At the r2SCAN+U level, Cs3Li2NpBr9 in P-3m1 shows a bromine 4p band centre (filled states only, valence band top at zero) of -1.45 eV.

At the r2SCAN+rVV10 level, Sr4SnTe5 in I4/mmm shows a dE_g/dP of -35.8 meV/GPa, a theoretical change in band gap per unit volumetric strain of 1.36 eV, a theoretical logarithmic volume derivative of the minimum direct bandgap of 1.36 eV and a hydrostatic bulk modulus of 38.1 GPa.

According to r²SCAN, Fe3Al9Si in P63/mmc has a nearest-neighbour Fe–Al distance of 2.38 Å and a nearest-neighbour Fe–Si distance of 2.43 Å.

At the r2SCAN+rVV10 level, ordered CdTe0.2S0.8 in I-4m2 shows an average QTAIM atomic volume of Cd of 21.3 Å3, an average QTAIM atomic volume of Te of 41.4 Å3 and an average QTAIM atomic volume of S of 29.9 Å3.

At the r²SCAN level, NiPd5Te in P4/mmm shows a d ln μ/d ln V of the magnetic moment μ of 0.76 and a hydrostatic bulk modulus of 147 GPa.

At the r²SCAN level, Fe2CoIr5 in I4/mmm shows an electronic density of states N(EF) with SO coupling of 0.88 per eV per atom and a cohesive energy Ec including the spin-orbit interaction of 5.80 eV/atom.

According to r2SCAN+rVV10, K3TlIn2Br6 in C2/m has a Vzz(Tl) of -1.06 ×10²¹ V/m², an EFG asymmetry parameter η at the Tl site of 0.02, a Vzz(In) of -0.39 ×10²¹ V/m², an EFG asymmetry parameter η at the In site of 0.04, an abs(CQ) for In of 7.26 MHz and a frequency of the uppermost In NQR line of 1.21 MHz.

According to r²SCAN, Eu3Ag2In9 in Immm has an average Bader charge of Eu of 1.25 e, an average Bader charge of Ag of -0.44 e and an average Bader charge of In of -0.32 e.

At the r²SCAN level, Ca2Rh3Ir2B4 in Fmmm shows an Im ε_inter at ħω = 3 eV of 12 and an Im ε_inter at ħω = 5 eV of 8.1.

At the r²SCAN level, Sc2MgZn3 in P4/mmm shows a V/N of 18.1 A^3/atom.

At the r²SCAN level, Ca4AgAl in P4/mmm shows a density of states at the Fermi energy of 0.86 per eV per atom.

According to r²SCAN, Y2MnPt3Al4 in P-4m2 has an average Bader charge of Y of 1.78 e, an average Bader charge of Mn of -0.09 e, an average Bader charge of Pt of -3.29 e and an average Bader charge of Al of 1.60 e.

At the r²SCAN level, Eu3BeO5 in Pnma shows a 5d-projected local density of states at the Fermi level per eV per europium atom of 0.036, a 4f-projected local density of states at the Fermi level per eV per europium atom of 3.41 and a 2p-projected local density of states at the Fermi level per eV per oxygen atom of 0.12.

At the r²SCAN level, Y2ScAl2 in Immm shows an Im ε_inter at ħω = 3 eV of 8.3 and an Im ε_inter at ħω = 5 eV of 6.3.

According to r2SCAN+rVV10, Ba4PdI4 in C2/m has a C44 of 7.7 GPa, a C55 of 5.5 GPa, a C66 of 3.9 GPa, a C15 of -0.9 GPa, a C25 of -2.6 GPa and a C35 of 10.4 GPa.

According to r²SCAN, CaLa2Rh2 in P4/mbm has a C11 of 83.3 GPa, a C12 of 59.2 GPa, a C13 of 52.5 GPa, a C33 of 97.0 GPa, a C44 of 13.2 GPa and a C66 of 26.3 GPa.

According to r²SCAN, BaAu2Ga6 in P4/mmm has a hyperbolic window width of 0.31 eV and an average interband ε₂ between 800 and 2500 nm of 62.

At the r²SCAN level, V3WMn4 in Pmmm shows a d ln μ/d ln V of the magnetic moment μ of 2.19 and a hydrostatic bulk modulus of 103 GPa.

According to r2SCAN+U+rVV10, KYCrCl6 in C2/c has a ΔE to next VB (same spin) of 0.00 eV and a separation of the valence-band edges of the two spin channels of 2.44 eV.

At the r²SCAN level, Fe5Ir6Ga in Cmmm shows a 4p orbital population per Ga atom (occupied states) of 2.6 and an EF-referenced center of mass of the occupied Ga 4p partial DOS of -5.23 eV.

According to r²SCAN, Ac2CoFeO6 in P4/mmm has an average iron spin moment with its induced spin polarisation included of 4.96 μB.

At the r²SCAN level, CrMn2Co in P4/mmm shows a 3d orbital population per Cr atom (occupied states) of 5.1, an EF-referenced center of mass of the occupied Cr 3d partial DOS of -2.50 eV, a 3d orbital population per Mn atom (occupied states) of 5.7, an EF-referenced center of mass of the occupied Mn 3d partial DOS of -2.50 eV, a 3d orbital population per Co atom (occupied states) of 7.9 and an EF-referenced center of mass of the occupied Co 3d partial DOS of -1.85 eV.

According to r²SCAN, BiTa7O19 in P-6c2 has a density of states effective mass for electrons of 7.7 m0, an effective DOS Nc (T = 300 K) of 5.4e+20 per cm³, an energy separation to the next conduction band of 0.00 eV, a hole effective mass mp* of 3.2 m0, a hole DOS mass mdh of 6.2 m0 and an effective density of states at the valence band edge at room temperature of 3.8e+20 per cm³.

At the r²SCAN level, NaErS2 in R-3m shows an average electron effective mass of 0.54 m0.

At the r2SCAN+rVV10 level, Ni5GaTe2 in I4/mmm shows a hyperbolic window width of 0.00 eV and an average interband ε₂ between 800 and 2500 nm of 34.

According to r²SCAN, Sc2HfRh5Si2 in P4/mbm has an abs(CQ) for Hf of 493 MHz, a frequency of the uppermost Hf NQR line of 106 MHz, a Vzz(Si) of -1.72 ×10²¹ V/m² and an EFG asymmetry parameter η at the Si site of 0.08.

According to r²SCAN, CuAl2-type AgIn2 has a reflectance (λ = 450 nm) of 80 %, a reflectance (λ = 550 nm) of 84 %, a reflectance (λ = 633 nm) of 84 % and a reflectance (λ = 650 nm) of 83 %.

At the r²SCAN level, CoSb2-type IrN2 shows an average Bader charge of Ir of 1.33 e and an average Bader charge of N of -0.67 e.

According to r²SCAN, RhPdPtSb in P4/nmm has an Im ε_inter at ħω = 3 eV of 12 and an Im ε_inter at ħω = 5 eV of 8.4.

According to r²SCAN, Ti5Mn4 in P-3m1 has a V/N of 14.8 A^3/atom.

According to HSE06, Co3U2O8 in Pnnm has a theoretical VBM–CBM gap of 3.68 eV.

According to r2SCAN with spin–orbit coupling, Ca2CdBiSb in Cmc21 has a spin-orbit-induced spin splitting in the valence band of 72 meV, a linear-in-k valence-band spin-splitting parameter of 1.9 eV Å, a conduction-band spin splitting of 0.00 meV and a conduction-band spin-splitting constant α of 0.20 eV Å.